Computed values

Task: estimate the LDA result for 3L WSe2 (AbA/CaC/AcA) (atomic planes listed from the bottom, A/B/C for anions and a/b/c for cations) (remark: not checked against measurements).
Answer: unit-cell parameter frozen at the single-layer value 3.252 Å, change in electrostatic potential from the bottom vacuum to the top vacuum 65.9 mV and out-of-plane dipole moment per unit area P_2D (positive upward) 0.583 pC/m

Task: estimate the rev-vdW-DF2 result for a 5-layer stack of MoS2 in AbA BcB CbC BcB AbA stacking (sites lettered from the bottom, anions in capitals) (remark: not checked against measurements).
Answer: unit-cell parameter frozen at the single-layer value 3.163 Å, layer-layer binding energy per vdW interface 22.72 meV/Å², change in electrostatic potential from the bottom vacuum to the top vacuum 0.0 mV and out-of-plane dipole moment per unit area P_2D (positive upward) 0.000 pC/m

Task: estimate the optB86b-vdW result for bilayer α-In2Se3 (tetrahedral sides facing each other) sliding from AcBbA BcCaB to AcBbA CaAbC stacking (biaxial strain ε = +2%, site order: bottom to top, uppercase = anion) (remark: not checked against measurements; a layer's own planes slip at some shifts, so it may keep its form only by symmetry).
Answer: lattice parameter fixed to that of the isolated monolayer at the same strain 4.128 Å, change in the potential step ΔV = V(vacuum above) − V(vacuum below) -0.7 mV and switchable 2D polarisation (half the magnitude of the change in vertical dipole per unit area) 0.003 pC/m

Q: What does LDA give for a 4-layer stack of InSe in AbbA CaaC BccB CbbC stacking (atomic planes listed from the bottom, A/B/C for anions and a/b/c for cations) (remark: not checked against measurements)?
A: The unit-cell parameter frozen at the single-layer value is 3.951 Å, the change in electrostatic potential from the bottom vacuum to the top vacuum is 19.9 mV and the out-of-plane dipole moment per unit area P_2D (positive upward) is 0.176 pC/m.

Q: What does LDA give for 3L WSe2/MoSe2/WSe2 (AbA BcB CaC, bottom → top) (stacking notation starts at the bottom, capitals mark anions, common in-plane lattice imposed on the layers) (remark: not checked against measurements)?
A: The lattice parameter a is 3.250 Å, the change in electrostatic potential from the bottom vacuum to the top vacuum is -135.3 mV and the out-of-plane dipole moment per unit area P_2D (positive upward) is -1.198 pC/m.

Task: estimate the r2SCAN+rVV10 result for an antiparallel bilayer of PtS2 sliding from AbC AcB to AbC BaC stacking (under a vertical pressure of 2 GPa, sites lettered from the bottom, anions in capitals) (remark: not checked against measurements).
Answer: unit-cell parameter frozen at the single-layer value 3.527 Å, change in the potential step ΔV = V(vacuum above) − V(vacuum below) -269.5 mV, switchable 2D polarisation (half the magnitude of the change in vertical dipole per unit area) 1.193 pC/m, sliding barrier ΔE 39.42 meV per unit cell, area-normalised energy barrier to interlayer sliding 3.658 meV/Å² and peak shear stress between the layers 903 MPa

Task: estimate the rev-vdW-DF2 result for a 5-layer stack of BN in Ab Bc Cb Bc Ca stacking (sites lettered from the bottom, anions in capitals) (remark: not checked against measurements).
Answer: unit-cell parameter frozen at the single-layer value 2.509 Å, layer-layer binding energy per vdW interface 21.24 meV/Å², change in electrostatic potential from the bottom vacuum to the top vacuum 276.4 mV and out-of-plane dipole moment per unit area P_2D (positive upward) 2.447 pC/m

Task: estimate the optB86b-vdW result for an antiparallel bilayer of HfS2 on ZrS2 sliding from AbC AcB to AbC BaC stacking (sites lettered from the bottom, anions in capitals, strained to a common lattice) (remark: not checked against measurements).
Answer: lattice parameter a 3.633 Å, change in the potential step ΔV = V(vacuum above) − V(vacuum below) -94.1 mV and switchable 2D polarisation (half the magnitude of the change in vertical dipole per unit area) 0.416 pC/m